First-principles data

With PBE0-D3(BJ)/SMD//B3LYP-D4, we obtain for H₂PO₄⁻-induced splitting of the Ti–N bond in the oxidized titanium nitride surface model Ti(OH)₃-NHTi(OH)₃ under aqueous conditions (1 M etchant, 3 extra explicit solvent waters, competing path to the lowest found, bond from metal to incoming group forms first) (remark: this method missed its lab check; the metal has fewer neighbors than in many solids, so may react far more easily than its film; the metal may hold too few waters; ωB97M-V's barriers on metals are below measured ones; forms with a further bridge, which can be much lower, were left out) a largest free energy barrier at 25 °C measured from the reactants or any preceding minimum of 32.1 kJ/mol.
Calculations on w-GaN:Cr with Cr at 16.7% of cation sites (stress-free, one Ga₄₀Cr₈N₄₈ SQS, homogeneous ferroelectric reversal along the path through the layered-hexagonal nonpolar reference) with DFT (LDA) (remark: not checked against measurements) yield a ΔEsw (switching barrier) of 347.4 meV per formula unit and an energy difference between the reversed and initial states at fixed dopant positions of 4.4 meV per formula unit.